Simulation summary

At the r²SCAN level, a $\mathrm{Fe_{Al}}$ center in rhombohedral perovskite lanthanum aluminium oxide (spin state with total moment 5 μB for defect charge 0 and 4 μB for defect charge -1) (remark: such barriers missed their lab check, and real ones can be far lower) shows a nonradiative electron capture barrier in the Marcus approximation, charge state 0 before capture of 0.03 eV, a classical hole-capture energy barrier from the crossing of the configuration-coordinate curves, initial charge -1 of 1.44 eV and a Marcus hole-capture barrier, q = -1 of 1.46 eV.

According to HSE06, a $\mathrm{Pt_{Zr}}$ center in monoclinic zirconium(IV) oxide [P2$_{1}$/c, no. 14] (net spin moment: 1 μB for charge -3, 0 μB for charge -4, metastable defect configuration for charge -4) (remark: one charge is never the lowest (negative U); it has rearranged away from the named sites; the host also self-traps holes; such barriers missed their lab check, and real ones can be far lower) has a Marcus hole-capture barrier, q = -4 of 1.58 eV.